formula, space group, system, method, ⁶⁷Zn quadrupolar coupling constant CQ [MHz], site spin magnetisation (Voronoi-cell integration) [electrons]
wurtzite ZnO, P63mc, "Cu on Zn's site next to a vacancy of Zn, charge -1, spin 1, about Cs symmetry, nucleus: Zn with 4 O at 1.94 to 1.99 Å, 3.21 Å from the atom with the most spin, mean of 2 alike", DD-PBE0 on HSE06 geometries, 8.23, 0.005
InGaZnO4, P2/m, "Ga–Zn defect pair (Ga_Zn–Zn_Ga), Ga and Zn ordered in rows, charge +1, spin 1/2, about C1 symmetry, nucleus: Zn with 4 O at 1.93 to 2.05 Å, part of the defect, 2.49 Å from the atom with the most spin", r²SCAN on HSE06 geometries, 9.70, 0.027